First-principles data

r²SCAN+rVV10 gives a Ti atom (bonded to 4 O, and to Rh of the surface) of intact adsorbed Ti(OMe)4 on bare Rh(111) surface (adsorbed at a surface density of 1.01 × 10¹⁴ per cm²) a shortest Ti–O bond length of 1.81 Å, a longest Ti-O bond distance of 2.01 Å, a bond length between adsorbate Ti and surface Rh of 2.37 Å and a height z (z = 0 at the top heavy atom of the adsorbate-free surface) of 2.2 Å.